Computed values

When InGaAl2O6 (space group Cm) is calculated with r2SCAN+D3(BJ), the electron band mass is 0.32 m₀.